At the r2SCAN level, ordered PdSe0.75S1.25 (No. 146) (+1% biaxial strain in the (10-10) plane) shows an energy relative to the unstrained cell of 0.613 meV/atom and a mean in-plane stress, positive in tension of 0.685 GPa.